DFT results

Compound  Space group  Method  Result
ScMnRhSi₂  No. 119  DFT-r2SCAN  maximum local spin magnetic moment μ_spin within a sphere 3.24 μ_B
Sc₂Ni₅AlB₂  No. 127  DFT-r2SCAN  real permittivity ε′ at 633 nm 0.24; absorptive part ε2 of the complex permittivity for 633 nm light 11